Within PET-MAD-S 1.6 (machine-learned potential), CdLa2Ba (space group P4mm) is found to have a formation energy of -0.15 eV/atom.